DFT results

Crystal  System  Method  Remark  Result
extra Ga atom at an interstitial site near the amorphous Al2O3/amorphous InGa3Zn2O8 interface  6.8 Å into the amorphous InGa3Zn2O8 from interface 1, bonded to 4 O at charge +3, bonded to 1 In + 3 O at charge +1  DFT-HSE06  one site in one model; a metastable level; includes a wider rearrangement of the stack; not converged with the cell's size; this method missed its lab check  thermodynamic charge-state transition energy (+2/+1) measured from the valence band top of amorphous InGa3Zn2O8 1.61 eV; (+2/+1) charge transition level below the CBM of amorphous InGa3Zn2O8 1.25 eV; thermodynamic charge-state transition energy (+2/+1) measured from the valence band top of amorphous Al2O3 1.39 eV; (+2/+1) charge transition level below the CBM of amorphous Al2O3 4.04 eV
[Ru(C3H4N2)2(OH)(H2O)3]²⁺ dissolved in water  octahedral, doublet, ligand bound by 2 ring N, protonated at ring N ×2; ligand, in any protonation state: imidazole  B3LYP-D4/C-PCM with no outer waters  -  max. harmonic vib. freq. 3806 1/cm